Calculated properties

compound  space group  system  method  theoretical smallest direct gap [eV]  measured
Sc$_{2}$O$_{3}$  #12  -  HSE  5.713  Sc2O3 (Ia-3): band gap 5.7 eV
AlScBi$_{2}$O$_{6}$  #123  -  DFT-LDA  0.942  -
TiO$_{2}$  #154  +1.2% biaxial strain parallel to (11-20)  GFN1-xTB (tight binding)  3.153  unstrained TiO2 (anatase, I41/amd): smallest direct gap 3.5 eV
BeCl2  P-3m1  +0.8% uniaxial strain along [1-100]  WC  6.170  -